DFT results

MgZnGa14 in Cmmm | r2SCAN | L* (CIELAB colour): 97 | a* value: 0.00 | CIE 1976 b* coordinate: 0.00 | C*ab: 0.00
TiNi6Al in P4/mmm | r2SCAN | L* (CIELAB colour): 85 | a* value: 3 | CIE 1976 b* coordinate: 3 | C*ab: 5
SrPd₂GaAl intermetallic in No. 129 | r2SCAN | L* (CIELAB colour): 87 | a* value: -2 | CIE 1976 b* coordinate: 11 | C*ab: 11
MnPtZn₂ intermetallic in No. 139 | r2SCAN | L* (CIELAB colour): 81 | a* value: -1 | CIE 1976 b* coordinate: -3 | C*ab: 3